Simulation summary

Within transition-state theory on ωB97M-V//r²SCAN+rVV10, the etch step H2O2(g) → H2O (near the surface, with no covalent bond to it) + O (on the site's own Si and its neighbour Si), with the surface's Si-Si (the named bond) parted (the first reaction of H2O2 near the Si-Si dimer bond of (*Si)2(*SiH)Si(OH)) on silicon (100)-(2×1) with a single hydrogen on each dimer atom (1.18 nm² supercell) (remark: r2SCAN+rVV10 missed its lab check on barriers; another bond may react more easily) is found to have a log10 of the rate of crossing the barrier in s⁻¹ (from the gas at 1 Torr, per free site, 25 °C) of -12.1, a log10 of the rate of crossing the barrier in s⁻¹ (from the gas at 1 Torr, per free site, 250 °C) of -6.2, a log10 of the rate of crossing the barrier in s⁻¹ (from the gas at 1 Torr, per free site, 600 °C) of -2.9, a log10 of the rate constant of crossing the barrier in s⁻¹ (from the adsorbed state, 25 °C) of -7.8, a log10 of the rate constant of crossing the barrier in s⁻¹ (from the adsorbed state, 250 °C) of 0.6 and a log10 of the rate constant of crossing the barrier in s⁻¹ (from the adsorbed state, 600 °C) of 5.1.